Simulation summary

Formula, Space group, Case, Functional, Cell volume per atom [Å³/atom]
strontium calcium iron nitride SrCaFeN2, "C2/m, no. 12", -0.75% axial strain in the [100] direction, HSE06, 18.0
Rb3K3H4F2, "C2, no. 5", -, r2SCAN+D4+SOC, 22.8